compound; space group; method; D(E) averaged from about 0.2 eV below to about 0.2 eV above E_F [states/eV per atom]; mean carrier speed at the Fermi energy [10⁵ m/s]
ScNbCoZn; P4mm; r2SCAN; 0.761; 2.663